Calculated properties

With SCAN, we obtain for half-Heusler HfIrAs (space group F-43m) a volume per atom of 18 Å³ per atom.